{"compound": "ZrTiTaN3", "space_group": "P-3m1", "system": "ordered P-3m1 structure with 33% unlike-atom pairs", "method": "PBEsol", "V/N [Å^3/atom]": 10.5}